Simulation summary

We ran LDA on SnCdO2 [P4mm] and found that its calculated lowest direct bandgap is 1.109 eV.
When ZrSi7C8 [P3m1] is calculated with AM05, the calculated lowest direct bandgap is 1.004 eV.